[GW (G0W0 from r²SCAN)] beryllium magnesium sulfide BeMg3S4 (I-42m): calculated minimum direct band gap = 5.172 eV
[PET-OMat-S (machine-learned potential)] RbF2 (I4/mmm): mean atomic volume = 21 A^3/atom
[DFT (PBEsol)] intermetallic Ag5Li (Pmmm): mean atomic volume = 16 A^3/atom
[GFN1-xTB (tight binding)] zinc-blende boron monophosphide (F-43m), -2% uniaxial strain along [110]: strain energy E_s = 5.099 meV atom⁻¹, uniaxial stress (+ tensile, − compressive) = -6.933 GPa